Computed values

Mg in place of one Al atom in the top plane of the Al-terminated NiAl(100) surface
functional: BEEF-vdW on rescaled rev-vdW-DF2 geometries
remark: the same calculation in rev-vdW-DF2 missed its lab check on pure metals
segregation energy (from the like site 5.7 Å deep, negative if this site is favored): -1.20 eV

CdSe (P63mc), Ag on Cd's site at the I2 stacking fault on (0001), charge -1
functional: r²SCAN (VASP)
remark: not checked against measurements; uncertain by about 0.01 eV from the potential step across the fault
segregation energy (on the site nearest the fault plane, negative if bound, from the side of the polar fault on which the guest's energy is lower): 0.011 eV
segregation energy (on the lowest site near the fault, negative if bound, from the side of the polar fault on which the guest's energy is lower): -0.004 eV